{"formula": "CuNiCo6Al4", "sg": "I4/mmm", "xc": "PBEsol", "electronic density of states near the Fermi level (within about 0.4 eV) [states/eV per atom]": 0.975, "spin polarization near the Fermi level [%]": -36.96, "Voigt–Reuss–Hill shear modulus [GPa]": 105.1, "VRH Young's modulus [GPa]": 268.1, "highest Gamma-point phonon wavenumber of the calculated cell [cm⁻¹]": 390.3, "largest on-site spin moment [μB]": 0.703}
{"formula": "V3FeN", "sg": "Cmcm", "xc": "HSE06", "cell volume per atom [Å3/atom]": 11}